Simulation summary

compound  symmetry  case  method  remark  result
RhPd5  P4/mmm  -  r²SCAN+SOC  -  electronic density of states near the Fermi level (within about 0.2 eV) 1.839 states/eV per atom
(1 0 0) ZrNb2N surface  P4/nmm  9.8 Å thick  HISS  -  work function 3.30 eV
(1 0 0) Ga5P4Sb surface  I-4  17.6 Å thick  PBEsol  -  valence band maximum below the vacuum level 4.78 eV
In3Al5P6Sb2  Cm  neutral missing In atom (site 1 of 3), 48-atom supercell, elemental reference states  r²SCAN+D4+SOC  doubtful: it includes the strain energy of another functional's geometry  E_f 3.60 eV